gaseous BH, name: boron monohydride by r²SCAN-D4//ωB97X-D3(BJ) (remark: this method's mean absolute error is over its lab check's limit) -> IP_vert 9.36 eV